Calculated properties

With transition-state theory on RPBE with r2SCAN+rVV10's prefactor, we obtain for a single Cu adatom on Al(111) under 1.5% of biaxial tension (remark: not checked against measurements; only a scale, as the barrier is under 3 kT) a rate per path of hopping in the easiest direction (25 °C) of 8e+11 s⁻¹, a rate per path of hopping in the easiest direction (100 °C) of 1e+12 s⁻¹, a rate per path of hopping in the easiest direction (250 °C) of 1.4e+12 s⁻¹ and a rate per path of hopping in the easiest direction (400 °C) of 1.6e+12 s⁻¹. Calculations on the complex formed by a vacant nitrogen site and beryllium incorporated on the gallium sublattice ($\mathrm{Va_{N}}$–$\mathrm{Be_{Ga}}$) in GaN (charge +2, Cs symmetry, local vibrational mode: the 2nd highest of 5) with r2SCAN meta-GGA yield a harmonic wavenumber of 792 cm-1. With rev-vdW-DF2, we obtain for the reaction Ni(EtCp)* + H* → Ni* + EtCpH* on Al-terminated Ni2Al3(10-11) (EtCpH: 1-ethylcyclopentadiene) (remark: this method missed its lab check; the surface itself rearranges; the saddle is only one stage's, and another may be higher; DFT didn't follow the whole path) an activation barrier from the separately adsorbed reactants of 2.65 eV. With PBEsol on rescaled r2SCAN geometries, we obtain for (10$\bar{1}$1) cleavage of Bi (No. 166) (A7, step-wise cleavage, lateral cell edges 9.06 and 9.80 Å at 62° to each other) (remark: not checked against measurements; may depend on the slab's thickness) a relaxed work of separation (both faces together, for the lowest structure found in r2SCAN) of 1.095 J/m². Calculations on thermal ALD of Ti5Si3 on Si/Ti-terminated Ti5Si3(0001) from TiCpCl3, then Si3H8 (doses: 10 Pa for 2 s then 100 Pa for 10 s, with 5 s purges) with a mean-field microkinetic model on optB88-vdW//rev-vdW-DF2 (worse than guessing on published processes) (remark: this model missed its lab check; the model has no sink for the precursor's carbon, so any that stays limits growth; no growth of Ti5Si3; that may be false, as this functional puts deposition too far uphill) yield a net Si growth per cycle (100 °C) of 0.00 atoms/nm², a net Ti growth per cycle (100 °C) of 0.00 atoms/nm², a net Si growth per cycle (200 °C) of 0.00 atoms/nm² and a net Ti growth per cycle (200 °C) of 0.00 atoms/nm². Calculations on amorphous InGaZnO$_4$ (quenching rate = 270 K/ps) with one O atom replaced by N (where the host O atom was bonded to Ga at 1.87 and 1.92 Å, to In at 2.18 Å and to Zn at 2.22 Å) with r2SCAN meta-GGA (remark: a learned potential made the glass; not checked against measurements, and a related check on crystals missed; a single hole may be bound too weakly; one site in one model; may include the glass's own relaxation; includes a lasting rearrangement of the glass) yield an effective correlation energy U of 0.00 eV. Calculations on the hexagonal MoSi$_2$(10$\bar{1}$1) surface (Si-terminated) containing one Pd-on-Mo point defect at a depth of 2.4 Å with rev-vdW-DF2 yield a height of Pd above the clean surface's top atoms of -2.45 Å, a displacement of Pd from the lattice site of 0.16 Å, a distance from Pd to the nearest Si of 2.52 Å, a distance from Pd to the nearest Mo of 3.02 Å, a Bader charge of Pd of -0.64 e and a largest displacement of a host atom of 0.39 Å. With r2SCAN ΔSCF on r2SCAN+rVV10 geometries, we obtain for an F atom (in C4F5; bonded to C; F-C 1.30 Å) of reacted hexafluorobutadiene (split into F (on Ga) and C4F5 (on Ga and O)) on clean β-Ga$_2$O$_3$(010) surface (coverage = 0.73/nm2) (remark: its lab check passed, but had no case like this; the surface is metastable, as it has a lower form; other products may be lower) a core-level F 1s binding energy (from the vacuum level of the adsorbate-free surface, calibrated to one measured line) of 693.31 eV. Calculations on the reaction MoCp(CO)2(NO)* → Mo(CO)2(NO)* + (Cp)* on Mo(321) precovered with 10.8 NH per nm² (periodic surface cell of 1.67 square nanometres) with harmonic transition-state theory on RPBE//rev-vdW-DF2 (remark: the barrier may be far too high, as the path may not begin at the reactant's lowest pose; only an estimate, as no saddle converged; may be too fast, as any rise to the separated fragments isn't counted) yield a log10 of the reaction probability per collision from the gas (300 °C, if the layer doesn't block it) of -32.7. Calculations on an ordered monolayer of the alkyne C14H26 (R-C≡CH → RCC* + ½ H2, R = dodecyl) on bare Ta(110) (4.35 molecules per nm², 1 per cell) with rev-vdW-DF2 yield a number of gauche bonds in the tails of 0 per cell, a mean number of bonds to the surface of 6 per molecule and a mean bond length from the molecule's C to the surface's Ta of 2.24 Å. Calculations on W_Ga-F complex near the a-HfO$_2$/a-InGaZnO$_4$ interface (1.4 Å deep in a-InGaZnO$_4$, measured from interface 1) with TASK (remark: one site in one model; shallow levels aren't counted; includes a wider rearrangement of the stack) yield a stable charge across the gap of amorphous InGaZnO4 of 2 e. With r2SCAN meta-GGA, we obtain for an added F atom (bonded to 1 Ti at 2.03 Å and 2 Hf at 2.10 to 2.24 Å; 1.7 Å into the amorphous HfO2 from the electrode's outer plane) at interstitial F (1.7 Å into the amorphous HfO2 from the electrode's outer plane) in a stack of TiN(001)/a-HfO$_2$/TiN(001) stack (remark: one small model of the interface; the stack has a lower, rebuilt form; includes a wider rearrangement of the stack; atoms move off their sites) a Bader charge of F (ground state) of -0.79 e and a gain of electrons on the atom with a core hole (in the bands within about 1 eV of the Fermi level) of 0.00. With ωB97M-V/SMD//B3LYP-D4, we obtain for the aqueous cleavage of the Si-Si bond of Si(SiH3)3-SiH3 (a cluster model of silicon) by acid hydrolysis with H3O⁺ (3 further explicit waters, etchant at 1 mol/L, dissociative path) (remark: this method missed its lab check; probably too high, as the hydronium must stay beside the bond) an electronic energy of the reactant complex relative to the separated reactants of -21.7 kJ/mol, an electronic energy of the first transition state relative to the separated reactants (Si-Si breaks and 2 H transfers) of 164.1 kJ/mol, an electronic energy of the intermediate relative to the separated reactants (with the bond broken and nothing in its place) of 107.7 kJ/mol, an electronic energy of the second transition state relative to the separated reactants (Si-O forms and H transfer) of 123.6 kJ/mol and an electronic energy of the product complex relative to the separated reactants of -45.6 kJ/mol. With r2SCAN+rVV10, we obtain for a shorted capacitor of tetragonal (P4mm) BaTiO$_3$ (001) on SrO-ended SrRuO$_3$(001) and under Pd(001) (17 cation planes ending in TiO$_2$, cubic perovskite SrRuO$_3$ and fcc Pd electrodes coherently matched to the film, abrupt single-domain model, P pointing from the top interface toward the bottom, plane 1 next to the top interface) (remark: not checked against measurements) an out-of-plane polar cation-anion offset in cation plane 13 of 0.13 Å, an out-of-plane polar cation-anion offset in cation plane 14 of 0.11 Å, an out-of-plane polar cation-anion offset in cation plane 15 of 0.13 Å, an out-of-plane polar cation-anion offset in cation plane 16 of 0.12 Å and an out-of-plane polar cation-anion offset in cation plane 17 of 0.09 Å. With r2SCAN+rVV10, we obtain for the reaction CH2CH(CH3)2* → H* + CH2C(CH3)2(g) (β-hydride elimination; the group's β H atom goes to a surface Ge atom that is two bonds from its site) at the two atoms of one dimer (Ge-CH2CH(CH3)2 and Ge-H) on Ge-terminated Si(001)-2×1, otherwise clean (computational cell spanning 2.36 nm^2) (remark: its k-points omit Γ, so the gap may be too wide) a theoretical gap of the thin slab with its surface states (before the step) of 0.90 eV and a theoretical gap of the thin slab with its surface states (at the transition state) of 0.80 eV. With r2SCAN meta-GGA, we obtain for an O atom (bonded to 3 Ga; to 4 Ga without the defect; 2.82 Å from the defect) at an O vacancy holding one H (charge -1; as H on metal; the missing O was bonded to 3 Ga and 1 Zn; nearest metals Ga at 1.6 Å, Ga at 1.7 Å, Ga at 2.3 Å, Zn at 2.6 Å and Ga at 3.4 Å) in amorphous gallium-zinc oxide (5:1 Ga:Zn) (remark: not checked against measurements; a learned potential made the glass; metals trap two of the electrons; without the cell's charged background, about 0.2 eV higher per unit of positive charge; with the core hole its sign may differ) an initial-state O 1s binding-energy shift (relative to its element's mean in the defect-free film) of -0.57 eV and an initial-state O 1s binding-energy shift (relative to the same atom without the defect) of -0.35 eV. Calculations on the complex formed by a vacant oxygen site and aluminum incorporated on the titanium sublattice ($\mathrm{Va_{O}}$–$\mathrm{Al_{Ti}}$) in tetragonal SrTiO$_3$ (No. 140) (charge +2, spin 1/2, on the O site with 4 Sr and 2 Ti at a mean 2.49 Å, about C1 symmetry, nucleus: Sr with 11 O at 2.63 to 2.88 Å, 2.78 Å from the atom with the most spin, mean of 2 alike) with DD-PBE0 on HSE06 geometries (remark: some of the distortion may be the host's own; the isotropic part lacks core polarization) yield an isotropic ⁸⁷Sr hyperfine coupling a of 1.00 MHz and an axial ⁸⁷Sr hyperfine coupling b (A∥ = a + 2b) of -0.33 MHz. Calculations on Si on Hf's site next to W on Hf's site in monoclinic HfO2 (P21/c) (net spin 1 μB at charge +3 and 0 μB at charge +2) with HSE06 hybrid DFT (remark: the same atoms are lower as another defect; such energies were too low in their lab check) yield a vertical emission energy if radiative (electron capture at charge +3) of 3.99 eV. Calculations on TiO$_2$ (No. 136) (rutile-type, tension parallel to [100] (other stress components fully relaxed)) with r2SCAN meta-GGA (remark: past the first instability in r2SCAN) yield a strain energy (at 2.5% tensile strain) of 3.1 meV/atom, a strain energy (at 5% tensile strain) of 12.8 meV/atom, a strain energy (at 7.5% tensile strain) of 29.1 meV/atom, a strain energy (at 10% tensile strain) of 51.8 meV/atom, a strain energy (at 12.5% tensile strain) of 80.5 meV/atom and a strain energy (at 15% tensile strain) of 114.5 meV/atom. With r2SCAN+rVV10, we obtain for the band of the antisymmetric stretch of H bonded to Ge and Si (one mode per cell) at the reacting site after the step Ge2H6(g) → Ge2H5* + H* (at the two atoms of one dimer (bare Si and bare Ge)) on clean Si(001)-(2×1) surface (slab model with a cell area of 2.4 nm²) (remark: the product may have lower forms) a harmonic wavenumber of 1695 cm-1 and a harmonic wavenumber with D in place of H of 1202 cm-1. Calculations on the band of the Al-O stretch of OH bonded to two Al (mixed with the Al-O stretch of OH bonded to two Al and Ti; the lower in wavenumber of 2 such; one mode per cell) at the reacting site after the step O-SiMe3* + TiCl4 → O-TiCl3* + SiMe3Cl (earlier: SiMe3(NMe2) binds at O-H and loses NMe2 as HNMe2) on α-Al$_2$O$_3$(0001) (hydroxylated, bridging OH: 15.3 nm⁻²) (slab model with a cell area of 1.4 nm²) with DFT (PBEsol) (remark: not checked against measurements; the product may have lower forms; less sure, as it couples to atoms that were held; rough, from few k-points) yield an infrared intensity (per cell, summed over both in-plane directions) of 160 km/mol. With HISS + transition-state theory with r2SCAN prefactors, we obtain for interstitial H in amorphous In-Al-Zn-O with an In:Al:Zn atomic ratio of 3:1:2 (number of atoms: 154, sample index: 4) (remark: a learned potential made the glass; the activation energy is too high, to judge by measurements on In-Ga-Zn oxides) an activation energy of the defect's diffusivity (charge +1, 100 to 400 °C) of 1.30 eV and a log10 of the diffusivity's Arrhenius prefactor in cm²/s (charge +1, 100 to 400 °C) of -2.2. Calculations on perovskite BaZrO3 with 1 In for Zr and 1 interstitial H in 8 formula units (lowest arrangement found, stress-free, space group Pm, pseudocubic axes a ≤ b ≤ c) with r2SCAN+rVV10 (remark: not checked against measurements) yield a lattice constant a of 4.181 Å, a lattice constant b of 4.214 Å, a lattice constant c of 4.215 Å, a volume per formula unit of 74.25 Å³, a mean bond angle at the anions that join octahedra of 172.7 degrees and a largest deviation of a cell angle from 90° of 0.2 degrees. With RPBE//r2SCAN+rVV10, we obtain for the reaction HCl(g) → HCl(surface, split or whole) on pristine InP(110) after adsorption of 8.2 HCl/nm² (in-plane supercell area: 1.47 nm2) (remark: r2SCAN+rVV10 missed its lab check on metals; a rebuilt layer, which a real surface needn't reach) a mean reaction energy (from zero up to this coverage) of -0.73 eV and a mean reaction energy (from 6.1 per nm² up to this coverage) of -0.53 eV.